- Ga5AlAs6 [P6_3cm], light: sun, lifetime: 1, gap: HSE06, bands: semilocal: a photovoltaic cell's simulation (drift-diffusion, with HSE06's gap and AMSET on r2SCAN's bands) η_cell under solar irradiation 19.0 %, open-circuit voltage under solar illumination 0.81 V, short-circuit current per unit incident power under solar illumination 298 mA/W, fill factor under solar illumination 79 %
- In3Te4Br [Cc]: a photovoltaic cell's simulation (drift-diffusion, with HSE06's gap and AMSET on r2SCAN's bands) η_cell under solar irradiation 15.9 %, fill factor under solar illumination 79 %, short-circuit current per unit incident power under solar illumination 240 mA/W, open-circuit voltage under solar illumination 0.84 V
- AgZn2InSe4 [I-4], light: sun, lifetime: 1, gap: HSE06, bands: semilocal, shift: -0.25: a photovoltaic cell's simulation (drift-diffusion from r2SCAN+rVV10 and HSE06, with an input set by hand) (remark: with an input set by hand) η_cell under solar irradiation 15.4 %, open-circuit voltage under solar illumination 0.52 V, short-circuit current per unit incident power under solar illumination 408 mA/W, fill factor under solar illumination 72 %
- Ag2InAlTe4 [I-4], light: sun, lifetime: 1, gap: HSE06, bands: semilocal: a photovoltaic cell's simulation (drift-diffusion, with HSE06's gap and AMSET on r2SCAN's bands) η_cell under solar irradiation 17.8 %, open-circuit voltage under solar illumination 0.72 V, short-circuit current per unit incident power under solar illumination 321 mA/W, fill factor under solar illumination 77 %